Simulation summary

zinc beryllium sulfide Zn3BeS4 (I-42m, #121), S_Zn, Wyckoff 4d, x = 0, y = 0.5, z = 0.25 by HSE06 -> donor level (+/0) above E_v 0.85 eV, donor level (+/0) below E_c 3.15 eV, acceptor level (0/−) above E_v 2.17 eV, acceptor level (0/−) below E_c 1.83 eV, double acceptor level (−/2−) above E_v 2.22 eV, double acceptor level (−/2−) below E_c 1.78 eV
(331) zincblende CoN surface, outermost layer a half layer of Co, subsurface a half layer of N and Co and, on the other side, outermost layer a half layer of N, subsurface a half layer of Co and N by r2SCAN -> γ_avg 1.51 J/m^2, mean direction-averaged surface stress (tensile positive) 1.8 N/m
tellurite (TeO2), F_O, Wyckoff position 8c at (0.21, 0.08, 0.67), growth conditions giving the defect its lowest formation energy by r²SCAN+rVV10 with HSE06 band edges -> formation energy E_f of the defect with charge +1 for a Fermi level at the top of the valence band -1.38 eV, formation energy E_f of the defect with charge -1 for a Fermi level at the top of the valence band 3.67 eV
ordered In0.875Ga0.125P (F-43m, #216) by r²SCAN+rVV10 -> average volume per atom 25 Å³/atom
Mn1.5Ca0.5SiO4 (Pnma, #62), chemically disordered alloy by r²SCAN+U -> avg. NN spacing (Mn–O) 2.23 angstrom, avg. NN spacing (Ca–O) 2.33 angstrom
wurtzite BeO (P6_3mc, #186), P_i migration, 1- charge state by r2SCAN -> E_mig for 3D diffusion 1.04 eV
V2O3(SeO4)2 (C2/c, #15), Mo_V by r²SCAN with HSE06 band edges -> free-to-bound emission linewidth at 300 K (hole capture in charge state 0) 0.57 eV
Ag2CdSiSe4 (I-42m, #121), neutral V_Si, in the silicon-rich limit by r²SCAN+rVV10 (remark: ends as Se on Si's site beside a vacancy of Se) -> net magnetic moment change Δμ 0.0 μB
ordered Hg0.125Cd0.875Te (F-43m, #216), neutral V_Hg, in the mercury-rich limit by r²SCAN+rVV10 -> energy of formation with atoms fixed at their unrelaxed positions 2.35 eV, net magnetic moment change Δμ 0.0 μB
calcium bismuth vanadium oxide CaBi6V4O20 (P-1, #2) by r2SCAN -> average volume per atom 15 Å³/atom
(40-1) Nb2PdSe2S4 surface (C2/m, #12), outermost layer S, subsurface S, Nb, Se and Pd by r²SCAN+rVV10 -> change in distance of the outermost S atoms from the slab midplane on relaxation -0.60 angstrom
BaNi2(PO4)2 (R-3, #148), neutral V_Ni, in the nickel-rich limit by r²SCAN+U -> defect formation enthalpy ΔH_f 5.1 eV